{"compound": "monoclinic MnFeAl2F10", "space_group": "C2/m, No. 12", "method": "SevenNet-l3i5 (machine-learned potential)", "shear modulus (Hill average) [GPa]": 41.04, "Young's modulus (Hill average) [GPa]": 107.3, "highest zone-centre vibration of the computed cell [cm⁻¹]": 650.8}
{"compound": "Y2SeTe2", "space_group": "Amm2", "method": "PET-OMat-S (machine-learned potential)", "shear modulus (Hill average) [GPa]": 13.74, "Young's modulus (Hill average) [GPa]": 37.34, "Poisson's ratio (Hill average)": 0.358, "longitudinal speed of sound in a polycrystal [km/s]": 3.640, "transverse speed of sound in a polycrystal [km/s]": 1.710, "elastic Debye temperature [K]": 173.2}
{"compound": "trigonal B4N3P", "space_group": "P3m1, No. 156", "method": "PET-MAD-S 1.6 (machine-learned potential)", "shear modulus (Hill average) [GPa]": 242.5, "Young's modulus (Hill average) [GPa]": 564.5, "elastic constant C11 [GPa]": 540.7, "elastic constant C12 [GPa]": 118.1, "elastic constant C13 [GPa]": 94.69, "elastic constant C33 [GPa]": 869.7}
{"compound": "monoclinic Re2SiGe", "space_group": "P21, No. 4", "method": "PET-OMat-S (machine-learned potential)", "shear modulus (Hill average) [GPa]": 88.24, "Young's modulus (Hill average) [GPa]": 232.8, "Poisson's ratio (Hill average)": 0.320, "longitudinal speed of sound in a polycrystal [km/s]": 4.956, "transverse speed of sound in a polycrystal [km/s]": 2.553, "elastic Debye temperature [K]": 348.9}
{"compound": "InGa3Al2Sb6", "space_group": "P3m1", "method": "PET-OMat-S (machine-learned potential)", "shear modulus (Hill average) [GPa]": 24.44, "Young's modulus (Hill average) [GPa]": 61.50, "elastic constant C11 [GPa]": 76.21, "elastic constant C12 [GPa]": 28.69, "elastic constant C13 [GPa]": 20.05, "elastic constant C33 [GPa]": 91.40}
{"compound": "Sn2GeSi", "space_group": "P3m1", "method": "PBE", "shear modulus (Hill average) [GPa]": 27.21, "Young's modulus (Hill average) [GPa]": 68.19, "elastic constant C11 [GPa]": 80.79, "elastic constant C12 [GPa]": 30.31, "elastic constant C13 [GPa]": 22.33}
{"compound": "KTiZrSnO6", "space_group": "Cm", "method": "MACE-MPA-0 (machine-learned potential)", "shear modulus (Hill average) [GPa]": 17.78, "Young's modulus (Hill average) [GPa]": 47.11, "highest zone-centre vibration of the computed cell [cm⁻¹]": 801.8, "Poisson's ratio (Hill average)": 0.325, "longitudinal speed of sound in a polycrystal [km/s]": 4.696, "transverse speed of sound in a polycrystal [km/s]": 2.391}
{"compound": "monoclinic CdMg3ZnO5", "space_group": "Cm, No. 8", "method": "SevenNet-0 (machine-learned potential)", "shear modulus (Hill average) [GPa]": 38.67, "Young's modulus (Hill average) [GPa]": 103.9, "highest zone-centre vibration of the computed cell [cm⁻¹]": 554.1, "energy of mixing from CdZn4O5 and CdMg4O5 in the Cm structure [meV/atom]": -4.289}